[DFT-r2SCAN] GdOS (Cmce): minimum S–S interatomic distance = 2.09 Å, nearest-neighbour bond length d(Gd–O) = 2.28 Å
[DFT-r2SCAN] Co8Sc3Zn (R3m): minimum Co–Co interatomic distance = 2.38 Å, nearest-neighbour bond length d(Sc–Co) = 2.73 Å, nearest-neighbour bond length d(Co–Zn) = 2.76 Å
[DFT-r2SCAN] Hf2InZn3 (Fmmm): minimum Zn–Zn interatomic distance = 2.46 Å, nearest-neighbour bond length d(Zn–In) = 2.62 Å, nearest-neighbour bond length d(Hf–Zn) = 2.91 Å, nearest-neighbour bond length d(Hf–In) = 3.01 Å
[DFT-r2SCAN] GaMn2Pd4Sn (R-3m): nearest-neighbour bond length d(Pd–Ga) = 2.60 Å, nearest-neighbour bond length d(Mn–Pd) = 2.64 Å, nearest-neighbour bond length d(Pd–Sn) = 2.76 Å